[r2SCAN with HSE06 band edges] TiO2(B) in C2/m, Ti vacancy, site 4i at 0.19 0 0.78: unpaired electrons (charge +2) = 0.00, unpaired electrons (charge +1) = 1, unpaired electrons (charge 0) = 2, unpaired electrons (charge -1) = 1, unpaired electrons (charge -2) = 0.00, unpaired electrons (charge -4) = 0.00
[HSE] indium gallium zinc oxide in R3m, tungsten substitutional on indium (remark: further charges may be stable): emission width at 300 K (hole capture at charge +2) = 0.66 eV